| Formula | Space group | Case | experimental value | Functional | Remark | Result |
|---|---|---|---|---|---|---|
| Pb2TiSnO6 | P4/mmm, tetragonal | - | - | SevenNet-l3i5+D3(BJ) (machine-learned potential) | - | lowest optical phonon at the zone centre (negative if imaginary) -173.2 cm⁻¹ |
| Sn3Si2GeO12 | P1, triclinic | - | - | GGA-PBE | - | electron effective mass 0.48 m_e |
| TiMoS4 | Pm, monoclinic | - | - | PBE+D3(BJ) | - | formation energy -1.09 eV/atom |
| rhombohedral Al4C3 | R-3m, rhombohedral | +1.5% equibiaxial strain in (0001) | unstrained Al4C3 (R-3m): band gap = 3.0 eV (approximate value) | HSE06 hybrid DFT | - | calculated band gap 2.15 eV |
| ordered NaTa0.5Nb0.5O3 | Pmm2, orthorhombic | - | - | WC | doubtful | electron effective mass 0.41 m_e |
| TiV3O8 | C2/m, monoclinic | - | - | GGA-PBEsol | - | volume 9.8 Å³/atom |
| MgO | - | +3% equibiaxial strain in (111) | unstrained MgO (Fm-3m): refractive index = 1.736 (mean index); unstrained MgO (NaCl type, Fm-3m): electronic permittivity = 2.95 (infrared reflectivity oscillator fit) | r2SCAN meta-GGA | - | mean electronic relative permittivity 3.044; long-wavelength refractive index (mean over directions) 1.745; birefringence (extraordinary less ordinary index) -0.016 |
| ordered In0.5Ga0.5Se | R3m, rhombohedral | - | - | SevenNet-l3i5+D3(BJ) (machine-learned potential) | - | lowest optical phonon at the zone centre (negative if imaginary) 33.70 cm⁻¹ |